DFT results

Compound  Case  Method  Remark  Self-interstitial migration barrier along [2-1-10] (Ru) [eV]  Self-interstitial migration barrier along [01-10] (Ru) [eV]
Ru self-diffusion along the coincidence interface of Ru(0001) with Al-terminated α-Al2O3(0001)  3:1 lattice match, 30° rotation, strains of -1.6% and -1.6% in Al2O3  GGA-PBEsol  the same calculation in r2SCAN missed its lab check; an idealized interface; the cell's two interfaces act on each other across the thin layer  1.57  1.57